Sn2ClF3 in P213 / r²SCAN / elastic constant (C11) 30.6 GPa / elastic constant (C12) 16.3 GPa / elastic constant (C44) 10.3 GPa
Mg3AuZn8 in R3m / r²SCAN / elastic constant (C11) 147 GPa / elastic constant (C12) 62.4 GPa / elastic constant (C13) 47.4 GPa / elastic constant (C33) 159 GPa / elastic constant (C44) 35.8 GPa / elastic constant (C14) -10.8 GPa